Calculated properties

* NH₂-terminated α-cristobalite SiO₂(101) (4.9 NH₂/nm²), reaction N-H* + MoOCl4 → N-MoOCl3* + HCl, 1.63 nm² supercell, gas pressure 10 Pa: transition-state theory on r2SCAN+rVV10 (remark: this method missed its lab check on sticking probabilities; the adsorbed by-product has given its proton to another atom; the slab has a lower form; the surface is metastable, as it has a lower form) log10(k_rev/s⁻¹) at 250 °C 4.4
* bare cubic TaN(100), distorted, reaction HfCp2Cl2 → C10H9Cl2Hf* + H* (by C-H scission, with the H going to the surface's N; HfCp2Cl2 = dichlorobis(cyclopentadienyl)hafnium), 1.54 nm² cell, gas at 10 Pa: transition-state theory on optB88-vdW//r2SCAN+rVV10 (remark: r2SCAN+rVV10 missed its lab check on sticking probabilities; a structure isn't fully relaxed; its electronic state is in doubt; the ideal slab's distortion is peculiar to this cell; the product can fall back, so it assumes a further step that takes 1 s; with estimated vibrations) log10 of the net turnover frequency in s⁻¹ at 150 °C, neglecting competing reactions -3.5, log10 of the net turnover frequency in s⁻¹ at 250 °C, neglecting competing reactions -2.8, log10 of the net turnover frequency in s⁻¹ at 350 °C, neglecting competing reactions -2.4, log10 of the net turnover frequency in s⁻¹ at 450 °C, neglecting competing reactions -2.0
* HfO₂(-111) (monoclinic, hydroxylated, terminal OH 2.3/nm², bridging OH 2.3/nm²), reaction O-H* + Ru(EtCp)2 → O-Ru(EtCp)* + EtCpH (Ru(EtCp)2 = bis(ethylcyclopentadienyl)ruthenium) at a full inhibitor layer of (dimethylamino)trimethylsilane (bound by SiMe3(NMe2) + H* → SiC3H9* + C2H7N; 3.1 per nm²), 1.31 nm² supercell, gas pressure 10 Pa: transition-state theory on optB88-vdW//r2SCAN+rVV10 (remark: not checked against measurements; crowded by its periodic images; from a constrained structure, not a true saddle; with estimated vibrations) base-10 logarithm of the unimolecular rate constant from the adsorbed state in s⁻¹ at 250 °C -45.8
* molybdenum (110) surface with an ordered (2×1) oxygen adlayer in three-fold hollows at half-monolayer coverage, reaction MoO2Cl2 → MoO2Cl* + Cl*, 1.12 nm² supercell, gas pressure 10 Pa: transition-state theory on r2SCAN+rVV10 (remark: this method missed its lab check on sticking probabilities; a bond of the adsorbed molecule is much longer than in the gas; a lower path may exist; its electronic state is in doubt; other bonds change too; the path was followed in a higher electronic state; the product can fall back, so it assumes a further step that takes 1 s) log10 of the net turnover frequency in s⁻¹ at 150 °C, neglecting competing reactions 2.8, log10 of the net turnover frequency in s⁻¹ at 250 °C, neglecting competing reactions 2.3, log10 of the net turnover frequency in s⁻¹ at 350 °C, neglecting competing reactions 2.0, log10 of the net turnover frequency in s⁻¹ at 450 °C, neglecting competing reactions 1.7